Relaxed structures from a DFT study of Ni on Si's site at the Si core of the Frank partial of vacancy type in SiC (P63mc)

They can include metastable forms and reference structures, such as a clean host or a free molecule. Learned potentials proposed many of the starting structures, and made any amorphous part.

The defect in the dipole's cell (C360NiSi359, charge +1, net moment 1 μB), relaxed in r2SCAN:
720
Lattice="15.9459 -19.0004 0.0069 16.0182 19.0004 0.1043 0 0 12.3107" pbc="T T T"
C 15.934 -9.076 0.032
Si 19.472 -8.437 0.048
C 14.195 -6.491 0.05
C 21.251 -8.996 0.052
C 19.48 -6.548 0.069
Si 15.981 -5.932 0.066
Si 21.233 -5.87 0.071
C 16.032 -4.06 0.1
C 21.251 -4.001 0.089
C 10.711 -3.709 0.066
Si 17.794 -3.44 0.104
Si 12.55 -3.337 0.1
C 17.877 -1.565 0.14
Si 21.345 -0.926 0.128
C 8.991 2.863 0.119
C 19.489 3.426 0.142
Si 21.239 4.006 0.119
Si 16.032 4.059 0.146
C 10.69 5.603 0.115
Si 7.117 5.744 0.066
C 16.011 5.931 0.12
C 21.274 5.858 0.101
Si 12.458 6.374 0.117
Si 17.769 6.576 0.111
C 7.126 7.653 0.065
C 12.468 8.253 0.096
C 17.768 8.466 0.09
Si 10.659 8.68 0.087
Si 15.99 9.08 0.09
C 10.662 10.564 0.067
C 12.696 -1.512 0.181
Si 10.984 -0.871 0.232
Si 16.134 -0.937 0.153
C 16.132 0.93 0.183
Si 14.393 1.55 0.202
Si 19.523 1.56 0.192
C 14.297 3.409 0.159
Si 10.736 3.744 0.152
C 11.049 0.917 0.291
C 21.268 0.912 0.252
Si 9.227 1.023 0.397
Si 6.356 0.231 1.224
C 4.492 -0.356 1.348
C 25.142 0.49 1.347
C 7.999 -3.317 1.407
C 2.627 -2.9 1.448
Si 4.457 -2.305 1.42
Si 0.787 0.325 1.431
C 16.779 -16.753 1.474
C 18.615 -14.201 1.522
C 13.225 -14.044 1.505
Si 15.027 -13.491 1.517
Si 20.405 -13.519 1.548
C 15.037 -11.573 1.544
C 9.725 -11.111 1.52
Si 13.281 -10.829 1.539
C 7.944 -8.389 1.503
Si 11.512 -8.15 1.54
C 6.165 -5.674 1.478
Si 7.97 -5.223 1.463
Si 24.177 -1.086 1.544
C 30.884 -0.305 1.549
Si 27.139 0.57 1.524
C 6.35 2.285 1.48
Si 2.664 2.878 1.472
C 20.4 -11.589 1.574
Si 18.606 -10.998 1.562
C 18.597 -9.097 1.581
C 13.263 -8.936 1.557
C 23.924 -8.747 1.602
Si 16.828 -8.459 1.577
Si 22.118 -8.307 1.595
C 16.844 -6.569 1.602
C 22.119 -6.434 1.608
C 11.519 -6.268 1.557
Si 18.609 -5.94 1.611
Si 13.339 -5.834 1.591
Si 23.865 -5.709 1.599
C 18.648 -4.064 1.638
C 13.399 -3.985 1.635
C 23.847 -3.878 1.597
Si 15.183 -3.42 1.645
Si 20.397 -3.41 1.636
Si 9.818 -3.012 1.608
Si 25.497 -2.966 1.589
C 29.103 -2.928 1.576
C 27.351 2.52 1.574
Si 29.181 3.025 1.584
Si 8.04 3.306 1.632
Si 23.883 3.75 1.588
C 8.029 5.217 1.618
C 23.929 5.616 1.599
Si 25.747 5.988 1.608
Si 9.777 6.095 1.645
Si 20.414 6.514 1.639
C 9.796 7.981 1.628
Si 7.981 8.372 1.606
C 15.123 8.424 1.633
C 20.418 8.392 1.622
Si 23.994 8.722 1.612
Si 13.328 8.942 1.631
Si 18.654 9.081 1.624
C 13.317 10.843 1.61
C 18.641 10.978 1.607
Si 11.509 11.299 1.604
Si 22.202 11.417 1.603
Si 16.857 11.635 1.605
C 11.493 13.219 1.594
C 16.84 13.557 1.587
Si 13.216 14.09 1.587
Si 18.639 14.175 1.579
Si 14.969 16.756 1.562
C 15.282 -1.555 1.691
C 20.496 -1.545 1.672
Si 13.553 -0.917 1.719
Si 18.732 -0.941 1.683
C 18.708 0.928 1.731
Si 16.961 1.564 1.721
C 11.683 3.32 1.703
C 16.9 3.439 1.689
C 22.08 3.368 1.662
Si 13.412 3.99 1.693
Si 18.64 4.063 1.678
C 13.373 5.841 1.661
C 18.642 5.934 1.653
Si 15.125 6.538 1.655
C 9.953 -1.18 1.8
C 13.575 0.925 1.751
Si 11.833 1.505 1.805
Si 22.09 1.556 1.78
C 8.768 -0.069 2.045
C 7.284 -0.559 2.61
Si 7.181 -2.509 2.901
Si 3.566 0.306 2.92
C 14.036 -16.691 3.013
Si 15.873 -16.097 3.019
Si 12.369 -13.315 3.049
Si 8.846 -7.85 3.042
C 8.832 -5.951 3.02
Si 5.313 -4.946 3.009
C 5.346 -3.002 2.969
C 1.716 -0.324 2.959
Ni 24.35 1.145 2.974
C 3.585 2.237 3.002
Si 5.405 2.908 3.027
C 15.91 -14.174 3.05
Si 17.711 -13.557 3.064
C 17.715 -11.638 3.094
C 12.373 -11.398 3.072
Si 15.94 -10.971 3.088
Si 21.264 -10.886 3.122
Si 10.632 -10.576 3.062
C 15.934 -9.076 3.109
C 21.252 -8.995 3.129
C 10.597 -8.684 3.072
Si 14.177 -8.37 3.101
Si 19.472 -8.437 3.125
Si 24.796 -8.042 3.141
C 14.196 -6.491 3.127
C 19.482 -6.547 3.147
C 24.796 -6.165 3.139
Si 15.981 -5.932 3.144
Si 10.661 -5.573 3.095
Si 26.514 -5.268 3.136
C 10.711 -3.709 3.144
Si 22.998 -3.327 3.142
C 26.48 -3.315 3.13
Si 28.156 -2.323 3.11
C 23.168 -1.425 3.131
C 28.038 -0.261 3.06
Si 29.958 0.362 3.084
C 24.674 3.031 3.123
Si 26.518 3.275 3.127
C 5.382 4.871 3.08
C 26.579 5.216 3.144
Si 7.117 5.744 3.144
Si 23.08 6.321 3.143
C 7.126 7.653 3.142
C 23.078 8.197 3.149
C 10.661 10.565 3.144
C 21.304 10.847 3.144
C 15.973 10.983 3.148
Si 14.174 11.554 3.144
Si 19.538 11.588 3.142
C 14.146 13.497 3.127
C 19.528 13.508 3.122
Si 15.928 14.189 3.122
C 15.9 16.119 3.102
Si 17.727 16.752 3.089
Si 21.236 -5.869 3.15
C 16.033 -4.06 3.178
C 21.258 -3.999 3.168
Si 17.795 -3.44 3.182
Si 12.55 -3.338 3.178
C 17.879 -1.565 3.218
Si 16.136 -0.937 3.231
Si 21.37 -0.93 3.211
C 8.991 2.863 3.197
C 14.299 3.409 3.236
C 19.499 3.425 3.221
Si 10.735 3.744 3.23
Si 21.25 4.001 3.217
Si 16.034 4.058 3.224
C 10.689 5.604 3.193
C 16.012 5.931 3.197
C 21.279 5.852 3.18
Si 12.457 6.375 3.195
Si 17.77 6.575 3.189
C 12.467 8.254 3.174
C 17.768 8.465 3.167
Si 10.658 8.68 3.164
Si 21.323 8.957 3.156
Si 15.99 9.08 3.168
C 12.695 -1.512 3.259
Si 10.983 -0.871 3.31
C 16.137 0.929 3.261
C 21.339 0.914 3.322
Si 14.395 1.55 3.28
Si 19.549 1.564 3.267
C 11.048 0.917 3.369
Si 9.226 1.023 3.475
Si 6.356 0.232 4.301
C 4.492 -0.356 4.425
Si 7.97 -5.223 4.541
C 7.999 -3.317 4.484
C 2.626 -2.9 4.525
Si 4.457 -2.305 4.498
Si 0.79 0.325 4.508
Si 2.665 2.878 4.549
C 16.781 -16.752 4.551
C 18.616 -14.2 4.599
C 13.229 -14.041 4.584
Si 15.03 -13.489 4.593
Si 20.406 -13.519 4.626
C 15.038 -11.572 4.621
C 9.727 -11.108 4.599
Si 18.606 -10.998 4.639
Si 13.281 -10.829 4.614
C 13.263 -8.936 4.632
C 7.944 -8.389 4.58
Si 11.512 -8.15 4.616
C 11.519 -6.268 4.634
C 6.164 -5.673 4.556
C 30.888 -0.304 4.624
C 25.32 0.423 4.57
Si 27.216 0.539 4.597
C 6.349 2.285 4.557
Si 14.972 16.756 4.638
C 20.4 -11.588 4.652
C 18.598 -9.097 4.658
C 23.924 -8.747 4.679
Si 16.829 -8.459 4.654
Si 22.118 -8.307 4.674
C 16.845 -6.568 4.679
C 22.119 -6.435 4.687
Si 18.61 -5.939 4.689
Si 13.339 -5.834 4.668
Si 23.866 -5.713 4.682
C 18.651 -4.063 4.714
C 13.4 -3.985 4.712
C 23.851 -3.884 4.682
Si 15.183 -3.42 4.722
Si 20.399 -3.407 4.714
Si 9.818 -3.012 4.686
Si 25.505 -2.983 4.682
C 29.106 -2.929 4.651
C 20.504 -1.54 4.746
Si 24.233 -1.091 4.654
C 27.371 2.515 4.658
Si 29.192 3.028 4.663
Si 8.04 3.306 4.709
Si 23.878 3.778 4.67
C 8.029 5.217 4.696
C 23.932 5.631 4.676
C 13.373 5.841 4.738
C 18.644 5.933 4.73
Si 25.75 5.993 4.684
Si 9.777 6.095 4.723
Si 15.125 6.538 4.732
Si 20.416 6.512 4.719
C 9.796 7.981 4.706
Si 7.981 8.372 4.683
C 15.123 8.424 4.71
C 20.418 8.391 4.699
Si 23.994 8.722 4.689
Si 13.328 8.942 4.708
Si 18.655 9.08 4.702
C 13.317 10.844 4.687
C 18.641 10.978 4.685
Si 11.509 11.299 4.68
Si 22.202 11.417 4.681
Si 16.857 11.635 4.683
C 11.493 13.221 4.667
C 16.84 13.557 4.664
Si 13.217 14.09 4.662
Si 18.638 14.175 4.656
C 15.282 -1.555 4.767
Si 13.553 -0.917 4.796
Si 18.74 -0.941 4.758
C 13.575 0.925 4.828
C 18.73 0.927 4.802
Si 16.973 1.564 4.794
C 11.683 3.32 4.78
C 16.903 3.438 4.765
C 22.089 3.361 4.762
Si 13.412 3.99 4.77
Si 18.644 4.061 4.761
C 9.953 -1.181 4.878
Si 11.833 1.505 4.882
Si 22.179 1.531 4.894
C 8.767 -0.069 5.122
C 7.284 -0.559 5.688
C 5.345 -3.002 6.047
Si 7.181 -2.509 5.978
C 1.716 -0.324 6.037
Si 3.566 0.306 5.998
Si 24.582 1.26 6.012
C 14.043 -16.691 6.092
Si 15.876 -16.096 6.097
C 15.912 -14.172 6.128
Si 17.712 -13.556 6.141
Si 12.381 -13.301 6.127
Si 10.635 -10.571 6.14
C 10.598 -8.681 6.149
Si 8.846 -7.849 6.119
C 8.832 -5.95 6.097
Si 5.313 -4.945 6.087
C 28.077 -0.27 6.149
C 3.586 2.238 6.079
Si 5.405 2.908 6.105
C 17.715 -11.637 6.171
C 12.379 -11.389 6.151
Si 15.941 -10.97 6.165
Si 21.263 -10.887 6.199
C 15.934 -9.075 6.186
C 21.252 -8.997 6.207
Si 14.177 -8.369 6.178
Si 19.472 -8.436 6.203
Si 24.797 -8.044 6.22
C 14.196 -6.491 6.204
C 19.481 -6.546 6.224
C 24.8 -6.169 6.218
Si 15.981 -5.932 6.221
Si 21.235 -5.868 6.229
Si 10.661 -5.573 6.172
Si 26.522 -5.271 6.217
C 21.256 -3.998 6.246
C 10.711 -3.709 6.221
Si 22.993 -3.319 6.22
C 26.496 -3.335 6.214
Si 28.166 -2.332 6.191
C 23.161 -1.418 6.204
Si 29.972 0.358 6.167
C 24.691 3.082 6.203
Si 26.556 3.323 6.204
C 5.382 4.871 6.158
C 26.596 5.24 6.221
Si 7.117 5.745 6.221
Si 23.074 6.329 6.223
C 7.126 7.653 6.22
C 23.077 8.203 6.226
C 17.768 8.465 6.244
Si 10.659 8.68 6.242
Si 21.321 8.959 6.234
Si 15.991 9.08 6.245
C 10.662 10.564 6.222
C 21.303 10.848 6.222
C 15.973 10.983 6.226
Si 14.174 11.553 6.222
Si 19.538 11.589 6.22
C 14.145 13.496 6.204
C 19.527 13.509 6.2
Si 15.928 14.19 6.2
C 15.901 16.119 6.18
Si 17.727 16.752 6.166
C 16.033 -4.06 6.255
Si 17.796 -3.439 6.259
Si 12.55 -3.338 6.255
C 17.881 -1.564 6.292
C 12.695 -1.512 6.336
Si 16.138 -0.937 6.306
Si 21.369 -0.918 6.296
C 16.141 0.929 6.333
C 8.991 2.863 6.274
C 14.299 3.409 6.312
C 19.497 3.424 6.302
Si 10.735 3.744 6.307
Si 21.248 3.996 6.301
Si 16.034 4.058 6.301
C 10.69 5.603 6.27
C 16.012 5.93 6.274
C 21.277 5.852 6.26
Si 12.457 6.374 6.272
Si 17.77 6.574 6.266
C 12.468 8.254 6.251
Si 10.983 -0.872 6.387
C 11.048 0.917 6.446
C 21.323 0.917 6.417
Si 14.398 1.55 6.354
Si 19.562 1.559 6.354
Si 9.226 1.023 6.552
Si 6.356 0.232 7.379
C 4.491 -0.356 7.503
C 16.783 -16.752 7.63
C 6.164 -5.673 7.633
Si 7.97 -5.223 7.618
C 7.999 -3.317 7.562
C 2.626 -2.9 7.604
Si 4.457 -2.304 7.576
Si 0.792 0.325 7.588
C 25.287 0.447 7.578
C 6.349 2.285 7.635
Si 2.665 2.878 7.627
C 18.616 -14.2 7.677
C 13.232 -14.039 7.661
Si 15.032 -13.488 7.671
Si 20.406 -13.519 7.704
C 15.04 -11.571 7.699
C 20.4 -11.589 7.729
C 9.729 -11.1 7.677
Si 18.606 -10.998 7.717
Si 13.284 -10.824 7.693
C 18.597 -9.097 7.735
C 13.264 -8.933 7.71
Si 16.828 -8.459 7.732
C 7.944 -8.386 7.658
Si 11.512 -8.148 7.694
C 11.519 -6.267 7.712
Si 13.339 -5.834 7.745
C 29.111 -2.933 7.732
Si 24.235 -1.11 7.72
C 30.897 -0.305 7.707
Si 27.211 0.527 7.67
C 27.369 2.519 7.733
Si 29.193 3.028 7.741
C 11.496 13.214 7.748
C 16.839 13.558 7.742
Si 13.218 14.088 7.742
Si 18.638 14.176 7.734
Si 14.974 16.756 7.719
C 23.924 -8.748 7.757
Si 22.117 -8.308 7.751
C 16.844 -6.568 7.757
C 22.117 -6.438 7.764
Si 18.609 -5.939 7.766
Si 23.864 -5.715 7.758
C 18.648 -4.064 7.792
C 13.4 -3.984 7.79
C 23.845 -3.892 7.757
Si 15.183 -3.42 7.799
Si 20.396 -3.406 7.791
Si 9.818 -3.012 7.763
Si 25.5 -2.982 7.755
C 15.282 -1.554 7.843
C 20.495 -1.542 7.825
Si 18.735 -0.939 7.835
Si 8.04 3.306 7.787
C 16.899 3.439 7.842
C 22.092 3.361 7.84
Si 23.875 3.806 7.754
Si 13.412 3.989 7.847
Si 18.64 4.06 7.837
C 8.029 5.217 7.773
C 23.932 5.647 7.752
C 13.373 5.841 7.815
C 18.641 5.934 7.808
Si 25.753 6.005 7.765
Si 9.777 6.095 7.801
Si 15.125 6.537 7.809
Si 20.413 6.514 7.796
C 9.797 7.98 7.783
Si 7.981 8.371 7.761
C 15.123 8.423 7.788
C 20.417 8.394 7.776
Si 23.994 8.726 7.767
Si 13.329 8.941 7.786
Si 18.654 9.081 7.779
C 13.319 10.842 7.765
C 18.641 10.979 7.762
Si 11.51 11.296 7.759
Si 22.202 11.418 7.758
Si 16.857 11.636 7.761
Si 13.553 -0.917 7.872
C 13.577 0.926 7.903
C 18.714 0.928 7.88
Si 16.968 1.564 7.87
C 11.683 3.32 7.857
C 9.953 -1.181 7.956
Si 11.834 1.505 7.958
Si 22.182 1.518 8.019
C 8.768 -0.069 8.2
C 7.284 -0.559 8.766
Si 24.48 1.278 9.027
C 5.346 -3.002 9.125
Si 7.181 -2.509 9.056
C 1.716 -0.324 9.118
Si 3.566 0.306 9.077
C 14.041 -16.692 9.17
Si 15.875 -16.097 9.175
C 15.912 -14.173 9.206
Si 17.712 -13.556 9.219
Si 12.382 -13.297 9.204
C 17.716 -11.637 9.249
C 12.382 -11.385 9.228
Si 15.941 -10.97 9.243
Si 10.637 -10.568 9.218
C 10.599 -8.678 9.228
Si 8.846 -7.848 9.197
C 8.832 -5.95 9.175
Si 5.313 -4.945 9.165
C 28.069 -0.271 9.222
Si 29.966 0.357 9.244
C 3.585 2.237 9.158
Si 5.405 2.908 9.183
C 5.382 4.871 9.236
Si 17.727 16.752 9.246
Si 21.263 -10.887 9.277
C 15.934 -9.075 9.264
C 21.251 -8.997 9.284
Si 14.177 -8.368 9.257
Si 19.472 -8.437 9.281
Si 24.798 -8.044 9.297
C 14.195 -6.49 9.282
C 19.48 -6.547 9.302
C 24.8 -6.171 9.295
Si 15.981 -5.932 9.299
Si 21.234 -5.869 9.305
Si 10.661 -5.572 9.251
Si 26.521 -5.271 9.294
C 16.032 -4.06 9.333
C 21.252 -4 9.323
C 10.711 -3.709 9.299
Si 17.793 -3.44 9.336
Si 12.55 -3.337 9.333
Si 22.989 -3.321 9.294
C 26.494 -3.339 9.29
Si 28.161 -2.335 9.267
C 23.153 -1.422 9.273
C 24.698 3.095 9.266
Si 26.546 3.328 9.279
C 26.6 5.247 9.297
C 10.69 5.603 9.348
Si 7.117 5.744 9.299
C 21.274 5.856 9.335
Si 23.072 6.336 9.3
Si 12.458 6.374 9.35
Si 17.769 6.575 9.343
C 7.126 7.653 9.298
C 23.076 8.207 9.304
C 12.468 8.253 9.329
C 17.768 8.466 9.322
Si 10.659 8.679 9.32
Si 21.321 8.962 9.311
Si 15.991 9.08 9.323
C 10.663 10.563 9.3
C 21.303 10.85 9.3
C 15.973 10.983 9.304
Si 14.174 11.553 9.301
Si 19.537 11.59 9.298
C 14.146 13.496 9.284
C 19.527 13.509 9.277
Si 15.928 14.189 9.279
C 15.901 16.119 9.26
C 17.875 -1.564 9.369
C 12.696 -1.512 9.414
Si 16.134 -0.936 9.383
Si 21.357 -0.916 9.371
C 16.135 0.93 9.411
Si 14.394 1.55 9.431
Si 19.54 1.555 9.434
C 8.991 2.863 9.352
C 14.296 3.409 9.39
C 19.491 3.424 9.379
Si 10.736 3.744 9.385
Si 21.243 3.999 9.369
Si 16.031 4.058 9.378
C 16.011 5.931 9.352
Si 10.984 -0.872 9.465
C 11.049 0.917 9.523
C 21.273 0.914 9.504
Si 9.227 1.023 9.629
Si 6.356 0.232 10.457
C 8 -3.317 10.64
C 4.492 -0.356 10.581
C 25.259 0.451 10.594
C 16.78 -16.753 10.708
C 13.23 -14.039 10.738
Si 15.03 -13.489 10.749
C 7.944 -8.387 10.737
C 6.165 -5.673 10.711
Si 7.97 -5.223 10.696
C 2.626 -2.9 10.682
Si 4.457 -2.305 10.654
Si 0.787 0.325 10.668
Si 27.182 0.531 10.732
C 6.35 2.285 10.713
Si 2.664 2.878 10.705
C 18.616 -14.201 10.755
Si 20.405 -13.519 10.782
C 15.039 -11.571 10.777
C 20.4 -11.589 10.807
C 9.729 -11.099 10.753
Si 18.606 -10.998 10.795
Si 13.284 -10.824 10.771
C 18.597 -9.097 10.814
C 13.264 -8.933 10.789
C 23.924 -8.748 10.835
Si 16.828 -8.459 10.81
Si 22.117 -8.309 10.828
Si 11.512 -8.149 10.774
C 16.843 -6.569 10.835
C 22.117 -6.439 10.841
C 11.519 -6.267 10.79
Si 18.608 -5.94 10.844
Si 13.339 -5.834 10.824
Si 23.864 -5.715 10.834
C 23.842 -3.893 10.832
Si 9.819 -3.011 10.841
Si 25.495 -2.98 10.828
C 29.105 -2.93 10.812
Si 24.225 -1.109 10.781
C 30.883 -0.306 10.788
C 27.363 2.519 10.807
Si 29.186 3.026 10.816
Si 23.874 3.809 10.814
C 23.931 5.65 10.827
Si 25.753 6.005 10.839
Si 7.981 8.371 10.839
Si 23.994 8.724 10.845
C 13.318 10.842 10.843
C 18.641 10.979 10.84
Si 11.51 11.297 10.837
Si 22.202 11.418 10.836
Si 16.857 11.636 10.839
C 11.494 13.215 10.828
C 16.84 13.558 10.82
Si 13.216 14.089 10.821
Si 18.638 14.176 10.812
Si 14.969 16.756 10.798
C 18.645 -4.065 10.869
C 13.4 -3.984 10.868
Si 15.183 -3.42 10.877
Si 20.392 -3.409 10.867
C 15.283 -1.554 10.922
C 20.484 -1.546 10.9
Si 18.727 -0.94 10.912
Si 8.04 3.306 10.865
C 11.683 3.32 10.936
C 16.895 3.44 10.92
C 22.088 3.366 10.907
Si 13.412 3.989 10.925
Si 18.636 4.062 10.91
C 8.029 5.217 10.851
C 13.373 5.841 10.893
C 18.64 5.935 10.885
Si 9.777 6.095 10.879
Si 15.125 6.537 10.887
Si 20.412 6.517 10.87
C 9.797 7.98 10.861
C 15.123 8.424 10.866
C 20.417 8.395 10.854
Si 13.329 8.941 10.864
Si 18.654 9.082 10.857
C 9.954 -1.18 11.033
Si 13.553 -0.917 10.951
C 13.576 0.926 10.982
C 18.696 0.927 10.961
Si 11.833 1.505 11.036
Si 16.957 1.564 10.951
Si 22.165 1.522 11.064
C 8.768 -0.069 11.278
C 7.284 -0.559 11.843
Si 24.46 1.28 12.043
Si 7.182 -2.509 12.134
C 14.033 -16.692 12.248
Si 5.313 -4.946 12.242
C 5.346 -3.002 12.203
C 1.715 -0.324 12.194
Si 3.566 0.306 12.154
C 3.585 2.237 12.235
Si 15.871 -16.098 12.253
C 15.909 -14.174 12.284
Si 17.711 -13.557 12.297
Si 12.378 -13.3 12.281
C 17.715 -11.638 12.327
C 12.38 -11.388 12.305
Si 15.94 -10.971 12.322
Si 10.634 -10.573 12.297
C 10.598 -8.681 12.306
Si 14.176 -8.369 12.335
Si 8.846 -7.849 12.275
C 8.832 -5.95 12.253
Si 10.661 -5.573 12.329
Si 28.149 -2.33 12.346
C 23.135 -1.424 12.34
C 28.013 -0.266 12.306
Si 29.949 0.361 12.326
Si 5.405 2.908 12.261
C 24.692 3.088 12.325
Si 26.538 3.324 12.35
C 5.382 4.871 12.313
C 15.9 16.119 12.337
Si 17.727 16.751 12.323
Si 21.263 -10.887 12.355
Si 24.797 -8.043 12.375
C 24.798 -6.169 12.373
Si 26.518 -5.271 12.371
Si 22.984 -3.32 12.366
C 26.486 -3.335 12.366
C 26.597 5.242 12.373
Si 23.076 6.324 12.38
C 23.077 8.199 12.384
Si 21.322 8.958 12.39
C 21.304 10.847 12.378
C 15.973 10.983 12.381
Si 14.173 11.553 12.378
Si 19.538 11.589 12.375
C 14.145 13.496 12.362
C 19.528 13.508 12.355
Si 15.928 14.189 12.356
